MnCoPtNi5 (space group Pmmm) was studied in PET-OMat-S (machine-learned potential), where its mean atomic volume equals 11.7 Å^3/atom.
Mg2GeZnO4 (space group P4mm) was studied in DFT-PBE, where its electron effective mass equals 0.42 m₀.
titanium orthosilicate (space group R3m) was studied in DFT (r2SCAN), where its computed band gap equals 4.19 eV.
hcp iridium (under an applied pressure of 15 GPa) was studied in DFT (r2SCAN), where its density of states within about 0.2 eV of the Fermi energy equals 1.079 states/eV per atom.
AgGaSeTe (space group I2_12_12_1) was studied in DFT-PBEsol, where its mean atomic volume equals 27.0 Å^3/atom.
Within PET-MAD-S 1.6 (machine-learned potential), GaAl (space group Cm) (under +2.25% shear between [001] and [010]) is found to have a strain energy per atom of 0.418 meV per atom and a shear stress τ of 0.324 GPa.
Within DFT-PBE, SiGe (space group Pmna) (under +3% shear between [100] and [010]) is found to have a frequency of the lowest Γ-point optical mode (negative values denote imaginary frequencies) of 72.15 1/cm.
Fe2CoCu (space group P2/m) ((001) plane strained biaxially by +3.6%) was studied in EAM (force field), where its strain energy per atom equals 22.17 meV per atom and its ⟨σ_∥⟩ (tension positive) equals 7.588 GPa.
A two-dimensional (2D) nanosheet of GeBiInSe4 was studied in DFT-PBEsol, where its computed band gap equals 0.72 eV.
Within DFT-PBE, zinc telluride (space group P6_3mc) is found to have a direction-averaged hole mass m_h (harmonic mean) of 0.212 m₀. In experiments on ZnTe (F-43m), the hole mass is 0.65 m_e (298 K).
A two-dimensional (2D) nanosheet of SnPtS4 was studied in HSE06@PBE, where its ionization energy equals 6.75 eV.
HfSnO4 (space group P-4m2) was studied in DFT-PBE, where its computed min. direct gap equals 2.131 eV.